With LAK on r²SCAN geometries, we obtain for an O atom (bonded to 2 In and 2 Zn; 2.97 Å from the defect) at interstitial H (charge -1; as H on metal; nearest metals Zn at 1.7 Å, Ga at 1.7 Å, Zn at 2.9 Å, Zn at 3.0 Å and In at 3.3 Å) in a-InGaZnO (In:Ga:Zn = 1:1:2) (remark: such values missed their lab check; a learned potential made the glass; usually not the lowest form at this charge; includes a lasting rearrangement of the glass) a ¹⁷O C_Q of -1.51 MHz.